First-principles data

WSTe in P6̄m2, No. 187, neutral W vacancy (V_{W}) (next to 6 Te), 36-atom host supercell
functional: DFT (LDA)
calculated E_gap (HOMO-LUMO): 0.000 eV